TaOsSb in F$\bar{4}$3m, (110) slab, 10.9 Å film; HSE06 hybrid DFT; ionization energy: 4.32 eV
BaSnO$_{3}$ in R$\bar{3}$, (11$\bar{2}$0) slab, 11.4 Å film; rMS-RPBEl; ionization energy: 5.39 eV; vs experiment: BaSnO3 (Pm-3m): ionisation energy 7.01 eV
Rb$_{2}$MnHgCl$_{6}$ in Fm$\bar{3}$m, (100) slab, 14.4 Å film; DFT-LDA (remark: not the ground state); ionization energy: 5.52 eV
Pb$_{3}$S$_{2}$Se in P2$_{1}$/m, (100) slab, 14.6 Å film; WC; ionization energy: 4.53 eV
K$_{3}$LaBr$_{6}$ in R$\bar{3}$, (11$\bar{2}$0) slab, 8.2 Å film; HSE06 hybrid DFT; ionization energy: 6.90 eV
CsNaMgO$_{2}$ in C2/c, (110) slab, 10.0 Å film; HSE06 hybrid DFT; ionization energy: 3.04 eV
CaCoTeO$_{5}$ in C2/c, (110) slab, 10.1 Å film; HSE06 hybrid DFT; ionization energy: 6.13 eV
Sb2SSeI2 in Pm, sheet, 2 layers; r2SCAN+D3(BJ) (remark: doubtful); ionization energy: 5.69 eV
Sc$_{2}$Sb$_{2}$Se$_{3}$Te$_{3}$ in Cm, nanosheet, 1 layer; r2SCAN+D3(BJ) (remark: doubtful); ionization energy: 5.05 eV
CdAt2 in R-3m, sheet, 1 layer; MGGAC; ionization energy: 6.41 eV
Cs$_{2}$CaClI$_{3}$ in Immm, (010) slab, 9.1 Å film; DFT (PBEsol); ionization energy: 5.35 eV
CdTe in Pnma, (001) slab, 15.3 Å film; DFT-LDA; ionization energy: 5.42 eV; vs experiment: CdTe (F-43m): ionisation energy 5.7 eV
TlSbO4 in Cmmm, (010) surface, 10.8 Å film; HSEsol; ionization energy: 8.43 eV
CdClI in P2$_{1}$/m, nanosheet, 1 layer; r2SCAN+D3(BJ)+SOC; ionization energy: 6.60 eV
In2S2Se in C2/c, (001) surface, 8.9 Å film; r2SCAN meta-GGA; ionization energy: 6.72 eV
BSe in Fmm2, nanosheet, 3 layers; r2SCAN+D3(BJ); ionization energy: 5.44 eV
IrAsTe in P2$_{1}$3, (001) slab, 15.4 Å film; HSE06 hybrid DFT; ionization energy: 5.26 eV
LuNbO4 in C2/m, (110) surface, 11.3 Å film; r2SCAN+D3(BJ)-ATM+SOC; ionization energy: 6.81 eV
CdHg2Zn2Se5 in R3m, (11-20) surface, 8.4 Å film; HISS; ionization energy: 6.39 eV
LuHOSe in P2$_{1}$/m, (100) slab, 10.1 Å film; r2SCAN meta-GGA; ionization energy: 5.43 eV
ZnSbI in Cmcm, sheet, 1 layer; r2SCAN+rVV10; ionization energy: 4.99 eV
Ga2SeS in Cm, sheet, 1 layer; vdW-DF-cx (remark: doubtful); ionization energy: 5.90 eV
Sr$_{2}$PdO$_{4}$ in Pbam, (010) slab, 9.8 Å film; OFR2; ionization energy: 3.56 eV
CsSrSbBr$_{6}$ in P312, (11$\bar{2}$0) slab, 11.4 Å film; DFT-LDA (remark: doubtful: the cells may differ in a second way, such as a distortion that only some of them made, so their differences needn't come from the stated change); ionization energy: 6.42 eV
CaZn$_{2}$Sb$_{2}$ in Amm2, (110) slab, 12.2 Å film; HSE06 hybrid DFT (remark: doubtful: the cells may differ in a second way, such as a distortion that only some of them made, so their differences needn't come from the stated change); ionization energy: 4.48 eV
FrGaS$_{2}$ in C2/c, (001) slab, 10.9 Å film; DFT (PBEsol); ionization energy: 5.28 eV
SnZnSSe, Br substitutional on Se in a sheet, 25% Br; HISS (remark: doubtful); ionization energy: 5.47 eV
ZnSb$_{2}$ in P2$_{1}$/c, (100) slab, 9.8 Å film; vdW-DF2; ionization energy: 4.37 eV
In$_{3}$Ga$_{2}$As$_{4}$Sb in R3m, (11$\bar{2}$0) slab, 8.5 Å film; r2SCAN+rVV10; ionization energy: 5.11 eV
CaO$_{2}$ in C2/c, (010) slab, 7.1 Å film; TM; ionization energy: 4.16 eV
Pb$_{3}$Sn$_{2}$Se$_{5}$, (010) surface slab, about 9 Å thick ({100} on the underlying cubic axes), with Zn for the outermost Sn; HSE06 hybrid DFT; ionization energy: 4.76 eV
CaHfV$_{2}$O$_{8}$ in I$\bar{4}$m2, (100) slab, 7.0 Å film; HSE06 hybrid DFT; ionization energy: 8.58 eV